Calculated properties

Within DFT-PBEsol, TaAlB₄ (P6/mmm, no. 191) is found to have a bulk modulus of 230 GPa.
SrCaIr₂Fe₂Si₄ (C222, no. 21) was studied in PET-OMat-S (machine-learned potential), where its bulk modulus equals 100 GPa.
BaSrZnAl (R3m, no. 160) was studied in PET-OMat-S (machine-learned potential), where its bulk modulus equals 21 GPa.
Within DFT-PBEsol, Ba₂HfS₂Se₂ (I4/mmm, no. 139) is found to have a bulk modulus of 59 GPa.
LaRu2GeAs (I4mm) was studied in DFT-PBEsol, where its bulk modulus equals 136 GPa.
Within Stillinger-Weber (force field), Hg4ZnS2Se3 (Imm2) is found to have a bulk modulus of 61 GPa.
Within rVV10, BaO4Br2 (Ccce) is found to have a bulk modulus of 29 GPa.
BaIn2O4 (I41/amd) was studied in SevenNet-l3i5 (machine-learned potential), where its bulk modulus equals 106 GPa.
HfTi2C (Cmmm) was studied in DFT-PBEsol, where its bulk modulus equals 137 GPa.
Within rigid-ion Morse (force field), SrMg₇O₈ (P3m1, no. 156) is found to have a bulk modulus of 103 GPa.
Within DFT-PBEsol, BaZnSnSi₂ (I4̄m2, no. 119) is found to have a bulk modulus of 59 GPa.
Within DFT-PBEsol, Ru₄NiPt₃P₄ (P4̄3m, no. 215) is found to have a bulk modulus of 256 GPa.
Within DFT-HSE06, CuAlI₄ (I4̄, no. 82) is found to have a bulk modulus of 6 GPa.
MgZnSn₂Se₃Te (Cm, no. 8) was studied in DFT-PBEsol, where its bulk modulus equals 27 GPa.
Within PET-OMat-S (machine-learned potential), Nb₉Fe₂Ru (C2/m, no. 12) is found to have a bulk modulus of 181 GPa.
Within DFT (LDA), Zr₃S₃Se₂Te (P3m1, no. 156) is found to have a bulk modulus of 39 GPa.